tetragonal ZrSiS(001) deposited on orthorhombic GeSe(001); r2SCAN+rVV10 (remark: this method failed a lab check: work of separation); work of separation 0.33 J/m²
Nb2O5(111) with a Ru(0001) overlayer; r2SCAN+rVV10; spacing 1.89 Å